Calculated properties

diamond cubic Si (space group Fd-3m), B on Si's site next to Sb on Si's site, charge 0, atom: Sb with 1 B at 2.31 Å and 3 Si at 2.58 Å, part of the defect by HSE06 ΔSCF on r²SCAN geometries (remark: such values missed their lab check, which had only other elements; one k-point can split like atoms by about 0.3 eV) => Sb 3d core-level binding energy shift relative to substitutional Sb on the Si site in charge state +1 -0.38 eV